DFT results

When a free-standing (100) slab of tetragonal (P42/nmc) Hf0.5Zr0.5O2 with 8 cation layers (indices based on a 3.6 × 3.6 × 5.2 Å unit cell, alternating Hf/Zr layers, 3 extra O (peroxo) per 37 Å² on each side) is calculated with r2SCAN+rVV10 (remark: not checked against measurements; it may have no barrier to the lower form; only metastable), the average cation Bader charge in cation layer 7 (counted from the surface with the higher vacuum level) is 2.65 e and the average cation Bader charge in cation layer 8 (counted from the surface with the higher vacuum level) is 2.62 e.